compound & case & method & remark & weakening of adsorption relative to the clean surface (positive if weaker) [eV] \\
\hline
COOH/Ru(0001) precovered with hfac at a density of 1.3 nm⁻² & 1.59 nm² cell, hfac: hexafluoroacetylacetonate & optB88-vdW//rev-vdW-DF2 & the same calculation in rev-vdW-DF2 missed its lab check on clean surfaces; the clean surface's cell may differ in width & -0.12 \\